Computed values

Formula	Space group	Case	Functional	Remark	Result
tetragonal B1 Cu1 Hg2 S4	I-4	H_i defect, at the allowed chemical potentials that minimize its formation energy	r²SCAN with HSE06 band edges	-	E_f(q = +1, EF = E_VBM) 0.48 eV; E_f(q = 0, EF = E_VBM) 1.73 eV; E_f(q = -1, EF = E_VBM) 3.04 eV
A-site-ordered perovskite CaCu3Ru4O12	-	Va_O× defect, oxygen-rich environment	r2SCAN	-	formation energy before relaxation 3.93 eV; ΔM_tot 0.0 μB
calcite-type FeBO3	-	(10-14) surface, O-terminated, with FeBO beneath	r²SCAN+U	-	occupied surface-state energy referenced to the valence band top 0.52 eV; mean tensile surface stress (τ11 + τ22)/2 1.7 N/m
monoclinic Ga2O3	-	(C_O + C_O) complex	HSE06	C_O–C_O(+6) may not be converged; the host may rearrange around C_O–C_O(+6)	spin magnetic moment in the +6 charge state 0 μB